PBEsol on HSE06 geometries gives the Fe_i defect in cubic gallium(III) arsenide (charge +2, spin 2, about C3v symmetry, nucleus: As with 4 Ga at 2.43 to 2.46 Å, 4.7 Å from the atom with the most spin, mean of 3 alike) a CQ(⁷⁵As) of 16.3 MHz and an integrated spin magnetization in the atom's Voronoi volume of 0.016 electrons.